{"formula": "PaSiO4", "sg": "I41/amd", "xc": "r2SCAN meta-GGA", "density [g/cm³]": 6.84, "energy above competing phases [meV/atom]": 13, "cohesive energy [eV/atom]": 7.15}
{"formula": "Hf4B2O", "sg": "P-3m1", "xc": "r2SCAN meta-GGA", "density [g/cm³]": 12.70, "cohesive energy [eV/atom]": 6.96, "states at Fermi level [per eV per atom]": 0.424}